ZB ZnS(110) at a coverage of 1 H2S per top-layer Zn (2/3 as H2S*, 1/3 as SH* + H*), band of the rock of SH2 bonded to Zn (the lower in wavenumber of 2 such; 2 modes per cell) at the reacting site after the step S-H* + MoO2Cl2 → S-MoO2Cl* + HCl, 1.2 nm² supercell | r²SCAN+rVV10 (remark: not checked against measurements; the product may have lower forms) | surface-normal component of the infrared intensity per cell: 0.3 km/mol
NH2/NH-terminated β-Si3N4(10-10) (4.5 NH2 nm⁻², 4.5 NH nm⁻²), band of the symmetric N-H stretch of hydrogen-bonded NH2 bonded to Si (one mode per cell) at the reacting site after the step N-H* + SiMe3(NMe2) → N-SiMe3* + HNMe2, 1.3 nm² supercell | DFT-PBEsol (remark: not checked against measurements; the product may have lower forms; rough, from few k-points) | infrared intensity per cell, sum of the two in-plane polarizations: 230 km/mol
alpha-cristobalite SiO2 (101) surface carrying 4.9 × 10¹⁴ single silanols/cm², band of the bend of OH bonded to La and Si (one mode per cell) at the reacting site after the step La-O-H* + Hf(NMe2)4 → La-O-Hf(NMe2)3* + HNMe2 (earlier: LaCp3 binds at O-H and loses Cp as CpH, then H2O replaces the grafted group's Cp with OH, releasing CpH (twice)), 1.6 nm² supercell | DFT-PBEsol (remark: not checked against measurements; another conformer than in r2SCAN+rVV10; other bonds also changed, which the equation doesn't show; the product may have lower forms) | surface-normal component of the infrared intensity per cell: 5.3 km/mol
pristine Mo(110), band of the antisymmetric Mo-N stretch of N bonded to two C and two Mo (mixed with the skeletal bend at N bonded to two C and two Mo; one mode per cell) at the reacting site before the step NMe2* → MeN=CH2* + H* (earlier: NMe2 is adsorbed alone), 1.1 nm² supercell | r²SCAN+rVV10 (remark: not checked against measurements) | surface-normal component of the infrared intensity per cell: 0.0 km/mol
pristine Ru(0001), band of the antisymmetric C-H stretch of CH2 bonded to C and Zn (mixed with the antisymmetric C-H stretch of CH3 bonded to C; one mode per cell) at the reacting site after the step ZnEt2 → ZnEt* + Et*, 1.0 nm² supercell | rev-vdW-DF2 (remark: not checked against measurements; the product may have lower forms) | surface-normal component of the infrared intensity per cell: 0.1 km/mol
bare Rh(111), band of the antisymmetric C-H stretch of CH3 bonded to three Rh (2 modes per cell) at the reacting site after the step InMe3 → InMe2* + Me*, 1.0 nm² cell | r²SCAN+rVV10 (remark: not checked against measurements; the product may have lower forms) | surface-normal component of the infrared intensity per cell: 0.0 km/mol
otherwise H-covered Si(001)-2×1, band of the symmetric C-H stretch of CH3 bonded to Ge (one mode per cell) at the reacting site after the step SiH3CH3(g) → SiH3* + CH3* (at the two atoms of one dimer (bare Ge and bare Ge)), 2.4 nm² cell | r²SCAN+rVV10 (remark: not checked against measurements; the product may have lower forms) | surface-normal component of the infrared intensity per cell: 3.2 km/mol
pristine Ir(111), band of the Mo-Cl stretch of Cl bonded to Mo (one mode per cell) at the reacting site before the step MoO2Cl* → MoO2* + Cl* (earlier: MoO2Cl2 dissociates at its bond to Cl), 1.0 nm² supercell | r²SCAN+rVV10 (remark: not checked against measurements) | surface-normal component of the infrared intensity per cell: 49 km/mol
a-InGaZnO4 (6.9 OH/nm²), band of the rock of CH3 bonded to C (mixed with the rock of CH2 bonded to C and N; the higher in wavenumber of 2 such; one mode per cell) at the reacting site before the step O-H* + O-SiH2(NEt2)* → (O)2SiH2* + HNEt2 (earlier: SiH2(NEt2)2 binds at O-H and loses NEt2 as HNEt2), 1.2 nm² supercell | rev-vdW-DF2 (remark: not checked against measurements; one small patch, and a learned potential made the glass) | surface-normal component of the infrared intensity per cell: 3.1 km/mol
a-Al2O3 (7.2 OH/nm²), band of the Al-O stretch of OH bonded to Al (mixed with the motion of the slab's own bonds; bend of OH bonded to Al; the lower in wavenumber of 2 such; one mode per cell) at the reacting site before the step O-H* + HfCl4 → O-HfCl3* + HCl, 1.1 nm² supercell | rev-vdW-DF2 (remark: not checked against measurements; one small patch, and a learned potential made the glass; other bonds also changed, which the equation doesn't show; less sure, as it couples to atoms that were held) | surface-normal component of the infrared intensity per cell: 0.6 km/mol
bare GaAs(110), band of the antisymmetric C-H stretch of CH3 bonded to N (the lower in wavenumber of 2 such; 2 modes per cell) at the reacting site after the step SiMe3(NMe2) → SiMe3* + NMe2*, 1.4 nm² supercell | DFT-PBEsol (remark: not checked against measurements; the product may have lower forms; rough, from few k-points) | infrared intensity per cell, sum of the two in-plane polarizations: 120 km/mol
pristine W(110), band of the bend of CH bonded to two C and W (mixed with the C-C stretch of CH bonded to two C and W; bend of CH bonded to two C and two W; the 3rd highest in wavenumber of 7 such; one mode per cell) at the reacting site after the step aniline → NHPh* + H* (aniline dissociates at a bond to H), 1.1 nm² supercell | DFT-PBEsol (remark: not checked against measurements; the product may have lower forms) | surface-normal component of the infrared intensity per cell: 0.1 km/mol
adsorbate-free Ge(100) with tilted dimers in a p(2×2) arrangement, band of the rock of CH3 bonded to N (the 2nd highest in wavenumber of 4 such; one mode per cell) at the reacting site after the step SiMe3(NMe2) → SiMe3* + NMe2*, 1.3 nm² supercell | rev-vdW-DF2 (remark: not checked against measurements; the product may have lower forms) | surface-normal component of the infrared intensity per cell: 2.4 km/mol
(111)-oriented diamond with hydrogen termination (one H per topmost C), band of the bend of CH bonded to three C (mixed with the motion of the slab's own bonds; 10 modes per cell) at the reacting site before the step C-H* + Hf(NMe2)4 → C-Hf(NMe2)3* + HNMe2, 0.9 nm² supercell | DFT-PBEsol (remark: not checked against measurements; rough, from few k-points) | infrared intensity per cell, sum of the two in-plane polarizations: 3.0 km/mol
clean (-111) facet of m-HfO2, band of the Hf-F stretch of F bonded to Hf and Mo (mixed with the Mo-F stretch of F bonded to Hf and Mo; the 2nd highest in wavenumber of 3 such; one mode per cell) at the reacting site after the step MoF6 → MoF5* + F*, 1.3 nm² supercell | DFT-PBEsol (remark: not checked against measurements; other bonds also changed, which the equation doesn't show; the product may have lower forms; rough, from few k-points) | infrared intensity per cell, sum of the two in-plane polarizations: 29 km/mol
pristine Cu(111), band of the skeletal bend at CH bonded to two C and Ru (mixed with the antisymmetric Ru-C stretch of CH bonded to two C and Ru; 2 modes per cell) at the reacting site after the step RuCp2 → Ru(C5H5)* + C5H5*, 0.9 nm² supercell | DFT-PBEsol (remark: not checked against measurements; the product may have lower forms) | surface-normal component of the infrared intensity per cell: 0.1 km/mol